First-principles data

Compound  Space group  System  Method  Result
TiV₁₉O₂₀(132) surface  P-1  on: cation  r²SCAN+U  adsorption energy of CO on a metal or metalloid ion -1.58 eV; adsorption energy of H2O on a metal or metalloid ion -0.96 eV; adsorption energy of CO on a metal or metalloid ion less that of H2O -0.62 eV
Cu₃Ni₂TaO₆(010) surface  C2/m  on: cation  r²SCAN+U  adsorption energy of CO on a metal or metalloid ion -0.69 eV; adsorption energy of H2O on a metal or metalloid ion -1.01 eV; adsorption energy of CO on a metal or metalloid ion less that of H2O 0.33 eV
V₃O₄(001) surface  I4₁md  on: cation  r²SCAN+U  adsorption energy of CO on a metal or metalloid ion -0.99 eV; adsorption energy of H2O on a metal or metalloid ion -0.84 eV; adsorption energy of CO on a metal or metalloid ion less that of H2O -0.16 eV
Ni₂₇Os₂O₃₀(010) surface  P-1  on: cation  r²SCAN+U  adsorption energy of CO on a metal or metalloid ion -1.62 eV